Simulation summary

Formula	Space group	Method	Plasma frequency [eV]	Rms Fermi velocity [×10⁵ m/s]	Resistivity times mean free path [×10⁻¹⁶ Ω m²]	Spin polarisation of current [%]
U4Tc7Si6	Im-3m	r²SCAN	2.27	2.77	31.1	-59